Calculated properties

With r2SCAN, we obtain for Be replacing Ga neighboring Li in an interstitial position in zinc-blende GaAs [F-43m] (charge 0, C3v symmetry, local vibrational mode: the 4th highest of 4) (remark: may depend on the cell's size and k-points) an isotope shift of the harmonic wavenumber (⁶Li in place of ⁷Li at the defect's Li) of 18.9 cm-1.
With HISS + one-dimensional multiphonon theory with HSE06 coupling, we obtain for W replacing Si in 3C-SiC (total spin moment of 0 μB in the +2 charge state and 1 μB in the +1 charge state) (remark: other routes probably dominate; such values missed their lab check badly, and real capture can be far faster) a direct multiphonon capture cross-section at 300 K (hole capture at charge +1) of 1.7e-24 cm².
Calculations on the removal of one surface atom as CCl4(g) on initially bare diamond(100), with symmetric dimers (2×1), after adsorbing 15.8 Cl per nm² (1.01 nm² cell) with r²SCAN+rVV10 (remark: not checked against measurements; a rebuilt layer, which a real surface needn't reach; an upper bound; r2SCAN+rVV10's magnetism here may be an artefact) yield a removal energy (at the easiest site found, with any ligands taken from the surface) of 5.42 eV.
With r²SCAN molecular dynamics, we obtain for one impact of a neutral 50 eV Xe atom on bare (-111)-oriented monoclinic HfO₂ surface (target at 0 K, bombarded at normal incidence, line of incidence 0.80 Å from O (1.2 Å below the surface) and 1.59 Å from Hf (1.2 Å below), depth zero at the highest host atom, negative on the vacuum side) (remark: one trajectory, not a mean) a kinetic energy of the slab (at 536.6 fs) of 10.23 eV.